* Mo7Ni in No. 229: HSE06 hybrid DFT mean density of states in a window of roughly ±0.2 eV centred on EF 0.601 states/eV per atom
* Ni2InBi in No. 99: DFT-LDA mean density of states in a window of roughly ±0.2 eV centred on EF 0.436 states/eV per atom, mean Fermi speed 5.259 10⁵ m/s
* BaMgAgGa in R3m: HSE06 hybrid DFT mean density of states in a window of roughly ±0.2 eV centred on EF 0.501 states/eV per atom, mean Fermi speed 4.276 10⁵ m/s
* ScMn5 in P6/mmm, on the lattice of ScCo5: r2SCAN meta-GGA mean density of states in a window of roughly ±0.2 eV centred on EF 1.472 states/eV per atom, spin polarisation in the vicinity of the Fermi level 55.68 %, highest spin moment of any atom 1.115 μB